Computed values

Fe$_5$Ni$_7$(001) surface (C2/m), slab: large
functional: RPBE
adsorption energy of O by RPBE: 0.03 eV

Mn$_2$Co$_2$Ni$_2$SnGe(001) surface (Amm2)
functional: RPBE
adsorption energy of O by RPBE: -0.21 eV
adsorption energy of C by RPBE: 0.99 eV
adsorption energy of C less that of O by RPBE: 1.20 eV

LiCu$_3$(001) surface (Pmmn)
functional: RPBE
remark: relaxed again to a volume 9% larger than its try's
adsorption energy of O by RPBE: -0.08 eV
adsorption energy of CO by RPBE: -0.63 eV
adsorption energy of O less that of CO by RPBE: 0.55 eV

Sc2In2N (R-3m), (0001) surface
functional: RPBE
adsorption energy of O by RPBE: 0.46 eV
adsorption energy of CO by RPBE: -0.01 eV
adsorption energy of O less that of CO by RPBE: 0.47 eV